First-principles data

Crystal & Space group & Case & Method & Remark & Result \\
\hline
free-standing θ-Al$_{2}$O$_{3}$(001) slab (C2/m) with 6 cation layers & - & hkl for a 11.8 × 2.9 × 5.6 Å cell, adsorbate-free, in-plane cell optimized, areas quoted as cleaved & r²SCAN+rVV10 & this method missed its lab check; the film left that phase as it relaxed, and what it became depends on the search & change from the bulk in the spacing between cation layers 1 and 2 (counted from the surface, mean of both faces) 9.4 %; change from the bulk in the spacing between cation layers 2 and 3 (counted from the surface, mean of both faces) 4.4 %; change from the bulk in the spacing between cation layers 3 and 4 (counted from the surface, mean of both faces) 9.2 % \\
bare TiN(100) & - & reaction MoO2Br2 → MoO2Br* + Br*, 1.16 nm² cell, gas at 10 Pa & transition-state theory on rev-vdW-DF2//r²SCAN+rVV10 & this method missed its lab check on sticking probabilities & Arrhenius activation energy of the reaction from the adsorbed state (250 °C) 0.67 eV; log10 of the rate constant of the reaction from the adsorbed state in s⁻¹ (250 °C) 6.1; log10 of the reverse rate constant in s⁻¹ (250 °C) 11.0; log10 of the forward rate per site in s⁻¹, ignoring the reverse reaction (250 °C) 4.1 \\
substitutional N on the O site in amorphous In-Ga-O (In:Ga = 1:5) & - & O site with O–Ga bonds of 1.85, 1.90 and 1.91 Å before defect formation, ε$_{F}$ at the CBM, μ = ½E(N$_{2}$) and ½E(O$_{2}$) & hybrid DFT (HSE06) & a learned potential made the glass; not checked against measurements, and a related check on crystals missed; a single hole may be bound too weakly; one site in one model & formation energy (charge 0) 4.42 eV \\
Cl_Nb in NbSi$_{2}$(10-12) (Si-terminated, site depth 4.1 Å) & - & Cl shifts off the site during geometry optimization & RPBE on rescaled rev-vdW-DF2 geometries & the same calculation in rev-vdW-DF2 missed its lab check on pure metals & substitution energy (Cl taken from gaseous HCl minus ½ H2, Nb returned to solid Nb) 6.12 eV \\
c-AsB & - & lithium interstitial defect (Li$_{i}$), atoms exchanged with reservoirs of the pure elements & hybrid DFT (HSE06) & a lower state may be missing; not checked against measurements & formation energy with Fermi level in mid gap 1.00 eV; most stable charge with Fermi level in mid gap 1 e; formation energy with Fermi level at valence band top (charge +1) 0.09 eV \\
Ir(hfac)(CO)$_{2}$* → Ir(CO)$_{2}$* + hfac* on the Ir(211) surface & - & hfac: hexafluoroacetylacetonate & harmonic transition-state theory on rev-vdW-DF2 & this method missed its lab check on barriers & log10 of the forward rate constant in s⁻¹ (200 °C) 9.8; log10 of the forward rate constant in s⁻¹ (300 °C) 10.4; log10 of the forward rate constant in s⁻¹ (400 °C) 10.8; log10 of the backward rate constant in s⁻¹ (300 °C, per site at unit coverages) 3.4; log10 of the reaction probability per collision from the gas (300 °C) 0.0 \\
oxygen vacancy (V_O) in amorphous indium zinc oxide with In:Zn = 1:5 & - & averaged across samples & r²SCAN + transition-state theory & a learned potential made the glass; not checked against measurements & log10 of the defect's diffusivity in cm²/s (charge +2, at 100 °C) -17.3; log10 of the defect's diffusivity in cm²/s (charge +2, at 200 °C) -13.9; log10 of the defect's diffusivity in cm²/s (charge +2, at 300 °C) -11.7; log10 of the defect's diffusivity in cm²/s (charge +2, at 400 °C) -10.1 \\
3-hexyne adsorbed on Mo(110), with half a layer of O in threefold hollows (2×1) & - & 0.89 intact molecules per nm² & r²SCAN+rVV10 & a bond of the surface opens & shortest bond from adsorbate C to surface Mo 2.17 Å; largest change in C-C bond length on adsorption 0.209 Å \\
Rh & Fm-3m & unsupported nanowire of diameter 0.63 nm with its axis along [110], made, 6 atoms/cell & RPBE on rescaled r²SCAN geometries & this method missed its lab check on elements' work functions & work function 4.49 eV \\
a 6-atom Al cluster on Ta(110) & - & lowest heaped or upright form & r²SCAN+rVV10 & - & shortest Al-Al distance within the cluster 2.60 Å; shortest distance to a surface Ta atom 2.67 Å; net Hirshfeld spin moment on the cluster 0.0 μB; adhesion energy against the free cluster frozen in this shape (positive if bound) 14.15 eV \\
gaseous RuH2F⁻ & - & triplet, anion of: fluorodihydridoruthenium & ωB97X-D3(BJ) & - & harmonic wavenumber (mode 1 of 6 in ascending order) 142 cm-1; harmonic wavenumber (mode 2 of 6 in ascending order) 290 cm-1; harmonic wavenumber (mode 3 of 6 in ascending order) 442 cm-1; harmonic wavenumber (mode 4 of 6 in ascending order) 728 cm-1; harmonic wavenumber (mode 5 of 6 in ascending order) 1927 cm-1; harmonic wavenumber (mode 6 of 6 in ascending order) 2020 cm-1 \\
surface-hydroxylated m-ZrO$_{2}$(-111) (4.5 OH_br/nm²) & - & O atom (in CHO2; bonded to C, and to Zr of the surface; one of 2 alike) of reacted HCOOH (split into CHO2 (on Zr) and H (on O)), adsorbate coverage of 0.75 per nm² & r²SCAN ΔSCF on r²SCAN+rVV10 geometries & not checked against measurements; other products may be lower & core-level O 1s binding-energy shift (relative to O bonded to C in gaseous HCOOH) -1.75 eV; initial-state part of the O 1s shift (relative to O bonded to C in gaseous HCOOH) 0.31 eV; final-state (screening) part of the O 1s shift (relative to O bonded to C in gaseous HCOOH) -2.06 eV \\